DFT results

| Compound | Space group | System | Functional | Remark | Transverse orbital magnetoresistance Δρ/ρ at Bλ = 100 T nm (averaged over three axes) [%] | Transverse orbital magnetoresistance Δρ/ρ at Bλ = 1000 T nm (averaged over three axes) [%] | Longitudinal orbital magnetoresistance Δρ/ρ at Bℓ = 100 T nm, averaged over three axes [%] | Longitudinal orbital magnetoresistance Δρ/ρ at Bℓ = 1000 T nm, averaged over three axes [%] |
|---|---|---|---|---|---|---|---|---|
| CuSiZr | Pnma | structure optimized with r2SCAN, axes chosen so that c > a > b | LAK + Boltzmann transport with a constant mean free path | not checked against measurements | 1.5 | 44 | 1.0 | 27 |
| GaMgY | P-62m | r2SCAN-relaxed structure | r2SCAN + SOC + Boltzmann transport with a constant mean free path | not checked against measurements | 2.4 | 120 | 0.73 | 13 |
| Ir2LaSi2 | P4/nmm | r2SCAN-relaxed structure | LAK + Boltzmann transport with a constant mean free path | not checked against measurements | 0.57 | 22 | 0.18 | 3.5 |
| LuZn12 | I4/mmm | r2SCAN-relaxed structure | PBEsol + Boltzmann transport with a constant mean free path | not checked against measurements | 3.2 | 76 | 2.0 | 32 |
| KAg2 | P63/mmc | r2SCAN structure | HSE06 + Boltzmann transport with a constant mean free path | not checked against measurements | 1.1 | 34 | 0.32 | 8.6 |
| Ge2Ni2Sr | I4/mmm | r2SCAN-relaxed structure | HSE06 + Boltzmann transport with a constant mean free path | not checked against measurements | 1.4 | 33 | 0.80 | 14 |
| LaPdSb | P63/mmc | r2SCAN-relaxed structure | r2SCAN + Boltzmann transport with a constant mean free path | not checked against measurements; without dispersion, so weakly bound layers or chains may lie too far apart; its Fermi surface is small, so slight doping could change this greatly | 2.7 | 110 | 0.37 | 4.3 |
| BaCuN | C2/c | structure optimized with r2SCAN, axes chosen so that a > c > b | r2SCAN + SOC + Boltzmann transport with a constant mean free path | not checked against measurements; its Fermi surface is small, so slight doping could change this greatly; it has a gap, or nearly one, in some functional, so may be no metal | 4.8 | 210 | 1.1 | 9.6 |
| CHf2Sn MAX phase | - | r2SCAN-relaxed structure | PBEsol + Boltzmann transport with a constant mean free path | not checked against measurements | 0.81 | 25 | 0.31 | 7.2 |
| SrNi2Ge | P63/mmc | r2SCAN structure | HSE06 + Boltzmann transport with a constant mean free path | not checked against measurements | 0.99 | 17 | 0.44 | 3.8 |
| Nd2CuO4-type La2O4Pd | - | r2SCAN-relaxed structure | r2SCAN + Boltzmann transport with a constant mean free path | not checked against measurements; it has a gap, or nearly one, in some functional, so may be no metal | 1.4 | 42 | 0.77 | 8.0 |
| AsBaPt | P213 | r2SCAN-relaxed structure | r2SCAN + SOC + Boltzmann transport with a constant mean free path | not checked against measurements; without dispersion, so weakly bound layers or chains may lie too far apart | 2.8 | 130 | 0.41 | 5.5 |